DFT results

r2SCAN+rVV10 gives In4Se3S (space group P63mc) a bulk elastic modulus of 29 GPa.

r2SCAN predicts that Zn3Ti2O7 (space group Cmc21) has a bulk elastic modulus of 171 GPa.

r2SCAN+rVV10 gives rhombohedral Br$_{12}$LiRhSc$_{6}$ (space group R$\bar{3}$, rhombohedral) a bulk elastic modulus of 30 GPa.

r2SCAN+U+rVV10 predicts that triclinic Mo$_{4}$Ni$_{3}$O$_{15}$ (space group P$\bar{1}$, triclinic) has a bulk elastic modulus of 113 GPa.